Simulation summary

Task: estimate the CCSD(T)//ωB97X-D3(BJ) result for the gas-phase dissociative ionization e⁻ + GaH2(OtBu) → GaH2 + OtBu⁺ (rearranged) + 2 e⁻ (remark: not checked against measurements).
Answer: thermochemical threshold energy at 0 K 10.15 eV

Task: estimate the rev-vdW-DF2//r2SCAN+rVV10 result for PH2(tBu) adsorbed on hydroxylated α-Al2O3(0001), with 15.3 bridging OH per nm² (intact molecule, surface coverage 0.73 nm^-2) (remark: not checked against measurements).
Answer: adsorption energy (negative if bound) -0.48 eV

Task: estimate the LAK on r2SCAN geometries result for an O atom (bonded to 2 In and 1 Ga; 3.40 Å from the defect) at an O vacancy holding one H (charge -1; as H on metal; the missing O was bonded to 2 Ga and 1 Zn; nearest metals Ga at 1.6 Å, Zn at 1.7 Å, Ga at 2.1 Å, Ga at 3.1 Å and Zn at 3.5 Å) in a-InGaZnO₄ obtained at a quenching rate of 3 K ps⁻¹ (remark: such values missed their lab check; a learned potential made the glass; it may ionize in a larger cell; metals trap two of the electrons, and in HSE06 such forms are almost never as stable as charge +1).
Answer: quadrupole coupling C_Q of ¹⁷O 5.25 MHz

Q: What does r2SCAN meta-GGA give for one added water molecule (whole or as two hydroxyls) in amorphous In-Zn oxide (In:Zn = 2:1) (at a site beside a void where it rests at charge 0 as two hydroxyls, with O bonded to In at 2.20 Å, In at 2.31 Å, In at 2.40 Å, and O bonded to Zn at 2.02 Å, In at 2.26 Å) (remark: a learned potential made the glass; not checked against measurements, and a related check on crystals missed; one site in one model)?
A: The energy as two hydroxyls less that as the whole molecule is -0.28 eV.

Task: estimate the r2SCAN meta-GGA result for Cl on O's site in amorphous In-Zn oxide (In:Zn = 1:1) (charge +1, as a chloride ion, with Cl bonded to In at 2.49 Å, In at 2.54 Å, In at 2.61 Å) (remark: a learned potential made the glass).
Answer: highest harmonic wavenumber of the defect's atoms, with the host held 316 cm-1 and Bader charge of that Cl -0.65 e

Task: estimate the B2GP-PLYP-D3(BJ)//ωB97X-D3(BJ) result for gaseous ReI3⁻ (sextet, anion of: rhenium triiodide).
Answer: electronic energy of the quartet relative to the sextet 0.43 eV

Q: What does HSE06 on r2SCAN geometries give for an O atom (bonded to 2 Ga and 2 Zn at 1.95 to 2.06 Å) in amorphous oxide with a metal composition of In:Ga:Zn = 1:3:2 (pristine structure from quench run 3) (remark: such values missed their lab check; a learned potential made the glass; the sign means little, as η is near 1)?
A: The quadrupole coupling C_Q of ¹⁷O is 1.64 MHz.

Q: What does RPBE on rescaled rev-vdW-DF2 geometries give for a layer of atomic N on the Mo(110) surface (10.7 N atoms/nm²) (remark: the same calculation in rev-vdW-DF2 missed its lab check on pure metals)?
A: The mean adsorption energy per N atom (N taken from gaseous NH3 minus 3/2 H2, negative if exothermic) is -0.14 eV.

Task: estimate the r2SCAN meta-GGA result for Zn on La's site in hexagonal La2O3 in P-3m1 (net spin 0 μB at charge -1 and 1 μB at charge -2) (remark: one charge is never the lowest (negative U); one vibration describes it poorly; from an extrapolated curve; such barriers missed their lab check, and real ones can be far lower).
Answer: classical capture barrier from the configuration-coordinate curves (electron capture at charge -1) 0.32 eV and Marcus capture barrier (electron capture at charge -1) 0.29 eV

Q: What does r2SCAN+rVV10 give for a tetragonal BaTiO₃(001) film (space group P4mm) between two short-circuited RuO₂-terminated SrRuO₃(001) electrodes (21 cation planes thick, ending in BaO, cubic perovskite SrRuO3 strained to fit the film, abrupt single-domain model, planes counted from the interface that the polarization points away from) (remark: not checked against measurements)?
A: The mean cation Bader charge in cation plane 1 is 1.57 e, the mean cation Bader charge in cation plane 2 is 2.29 e, the mean cation Bader charge in cation plane 3 is 1.56 e, the mean cation Bader charge in cation plane 4 is 2.30 e, the mean cation Bader charge in cation plane 5 is 1.56 e and the mean cation Bader charge in cation plane 6 is 2.30 e.

Task: estimate the r2SCAN meta-GGA result for substitutional P on the Si site adjacent to a H interstitial defect in 4H-SiC in P6₃mc, no. 186 (hexagonal Si site, spin moment 1 μB in charge state +1 and 0 μB in charge state 0, metastable in charge state 0) (remark: one charge is never the lowest (negative U); such values missed their lab check).
Answer: relaxation energy (charge +1, from the geometry of charge 0) 0.54 eV, Huang Rhys factor (charge +1, from the geometry of charge 0) 11, effective phonon energy (charge +1, along the +1/0 configuration coordinate) 45 meV, relaxation energy (charge 0, from the geometry of charge +1) 0.52 eV, Huang Rhys factor (charge 0, from the geometry of charge +1) 8.2 and effective phonon energy (charge 0, along the +1/0 configuration coordinate) 57 meV

Task: estimate the ωB97M-V//ωB97X-D3(BJ) result for the electron-induced breakup of a free Ta(CF₃)F₄ molecule into structurally rearranged Ta(CF₃)F₃⁺, a neutral fluorine atom and 2 outgoing electrons (remark: not checked against measurements).
Answer: thermochemical threshold energy at 0 K 12.64 eV

Q: What does ωB97M-V//ωB97X-D3(BJ) give for the gas-phase silylation Ni(acac)2 + Si2H6 → Ni(SiH3)(acac) + SiH3OC(CH3)(CHC(CH3)(O)) (acac: acetylacetonate) (remark: not checked against measurements; a ground state's spin is unsure)?
A: The reaction enthalpy at 298 K is 102.3 kJ/mol, the Gibbs energy of reaction at 100 °C and 1 bar is 91.4 kJ/mol, the Gibbs energy of reaction at 200 °C and 1 bar is 88.8 kJ/mol, the Gibbs energy of reaction at 300 °C and 1 bar is 86.3 kJ/mol and the Gibbs energy of reaction at 400 °C and 1 bar is 83.9 kJ/mol.

Task: estimate the r2SCAN ΔSCF on r2SCAN+rVV10 geometries result for a C atom (in a molecule with no bond to the surface; bonded to H and 2 O) of intact adsorbed HCOOH on dimerized Si(100) (2×1) fully covered by OH/H pairs, one per dimer, with the OH groups in line along one side of the row (adsorbate coverage of 0.85 per nm²) (remark: not checked against measurements; at best metastable, as a reacted form is lower).
Answer: initial-state part of the C 1s shift (relative to C bonded to H and 2 O in gaseous HCOOH) 0.09 eV

Task: estimate the detailed balance with unit sticking on optB88-vdW//rev-vdW-DF2 result for NiI2 adsorbed on Ni/Si-terminated NiSi(111) (remark: the same calculation in rev-vdW-DF2 missed its lab check on binding energies; some starts fell apart, so it may be short-lived).
Answer: log10 of the desorption rate constant in s⁻¹ (200 °C) -26.6, log10 of the desorption rate constant in s⁻¹ (300 °C) -19.0 and log10 of the desorption rate constant in s⁻¹ (400 °C) -13.6

Task: estimate the HSE06 hybrid DFT result for C on O's site in monoclinic ZrO2 in P21/c (charge -1, spin 1/2, on the O site with 4 Zr at a mean 2.21 Å, about C1 symmetry) (remark: this charge is never the stable one).
Answer: net spin on all the C atoms 0.70 electrons, net spin on all the O atoms 0.18 electrons and net spin on all the Zr atoms 0.13 electrons

Task: estimate the r2SCAN-D4//ωB97X-D3(BJ) result for gaseous LaOF (name: fluorooxolanthanum) (remark: not checked against measurements).
Answer: vertical ionization energy 8.78 eV, adiabatic ionization energy 8.47 eV and vertical electron affinity 0.81 eV

Task: estimate the DFT-LDA result for antipolar orthorhombic (Pbca) ZrO2 with La on 12.5% of the cation sites and Nb on 12.5% of the cation sites (stress-free, one quasi-random Zr24La4Nb4O64 cell) (remark: not checked against measurements; the polar phase is strongly distorted).
Answer: energy relative to the polar Pca21 phase -0.9 meV per formula unit

Q: What does ωB97M-V/SMD//B3LYP-D4 give for Si–N bond cleavage in the silicon oxynitride cluster model Si(OSiH₃)₂(NH₂)-NHSiH₃ by HF together with H₃O⁺ in aqueous solution (3 more waters included explicitly, 1 mol dm⁻³ etchant with its components already associated, proceeds associatively) (remark: this method missed its lab check; the change with temperature is unreliable; probably overstates the barrier, as another protonated group would leave first; another path, with a much lower barrier, may be taken instead; ωB97M-V's Si-N barriers are far below those from measured etch rates)?
A: The Gibbs energy barrier at 80 °C (largest rise from the reactants or any minimum reached first) is 30.7 kJ/mol and the log10 of the Eyring rate per bond in s⁻¹ (80 °C, 1 mol/L of preassociated etchant) is 8.3.

Q: What does DFT (PBEsol) give for polar orthorhombic (Pca21) HfO2 with Sr on 6.25% of the cation sites and compensating vacancies on 3.12% of the O sites (stress-free, one quasi-random Hf30Sr2O62 cell) (remark: not checked against measurements)?
A: The Hill bulk modulus is 197 GPa and the Hill shear modulus is 97 GPa.

Task: estimate the r2SCAN meta-GGA result for an In atom (bonded to 5 O at 2.06 to 2.19 Å) in amorphous oxide with a metal composition of In:Ga:Zn = 1:3:6 (pristine structure from quench run 4) (remark: such values missed their lab check, which had only other elements; a learned potential made the glass).
Answer: quadrupole coupling C_Q of ¹¹⁵In 200 MHz and field-gradient asymmetry η 0.89

Task: estimate the r2SCAN meta-GGA result for a H interstitial defect in CuAl₂ intermetallic in I4/mcm, no. 140 (theta phase, supercell of 96 atoms when defect-free).
Answer: highest principal value of the elastic dipole tensor 8.7 eV

Q: What does PBEsol ΔSCF on r2SCAN+rVV10 geometries give for an N atom (in C3H9HfNO; bonded to 2 C and Hf) of the adsorbed product of the step (O)2Hf(NEtMe)2* + H2O → (O)2Hf(NEtMe)(OH)* + HNEtMe (earlier: Hf(NEtMe)4 binds at O-H and loses NEtMe as HNEtMe, then the grafted group loses NEtMe as HNEtMe to another O-H) on amorphous SiO2 with 4.1 OH per nm² (coverage 0.69 per nm²) (remark: not checked against measurements; one small patch, and a learned potential made the glass; the surface is metastable, as it has a lower form; the product may have lower forms)?
A: The core-level N 1s binding-energy shift (relative to N bonded to 2 C and Hf in gaseous Hf(NEtMe)4) is 0.58 eV.

Task: estimate the ωB97M-V/SMD//B3LYP-D4 with no outer waters result for the aqueous equilibrium [Fe(CN)3(H2O)3]⁻ + CN⁻ ⇌ [Fe(CN)4(H2O)2]²⁻ + H2O (ligand, in any protonation state: cyanide) (remark: this method missed its lab check; the method's mean absolute error on like measurements is 8.1 log units; a species may have a lower form).
Answer: log10 of the binding constant at 25 °C 6.4 and standard Gibbs energy of reaction at 25 °C -36.4 kJ/mol